Simulation summary

Ba4Te3Se in Im-3m by DFT-LDA (remark: doubtful: it includes the strain energy of another functional's geometry) → excess enthalpy over a mechanical mixture of Pm-3m BaTe and Pm-3m BaSe 14.90 meV atom⁻¹